Computed values

According to r2SCAN meta-GGA, Ba6CeO8(100) surface (space group Fm-3m) has a surface energy of 0.5 J/m².
According to r2SCAN+rVV10, ordered RbBr0.5Cl2.5(101) surface (space group P2_1/m) has a surface energy of 0.2 J/m².
According to r2SCAN meta-GGA, the (116) surface of SnGe2Si (space group I-42d) has a surface energy of 1.0 J/m².
At the r2SCAN meta-GGA level, NaCl-type ScS(100) surface shows a surface energy of 0.6 J/m².
According to r2SCAN meta-GGA, thiospinel ZnCo2S4(111) surface (without spin polarization) has a surface energy of 1.2 J/m².
At the r2SCAN meta-GGA level, Ni2Be3Si(10-11) surface (space group R3m) (without spin polarization) shows a surface energy of 1.9 J/m².
According to r2SCAN meta-GGA, the (102) surface of Tc2GaAlSi2 (space group P4mm) (remark: may be polar) has a surface energy of 2.3 J/m².
At the r2SCAN meta-GGA level, HfZrPt2Ge2(101) surface (space group P-4m2) shows a surface energy of 1.8 J/m².